{"formula": "Nb₃VS₁₀", "sg": "No. 6", "xc": "r²SCAN+D3(BJ)", "remark": "doubtful: the cell and its end members may not have kept one structure", "E_mix (ref. V₂S₅ and Nb₂S₅, both P21/m) [meV per atom]": 13.51}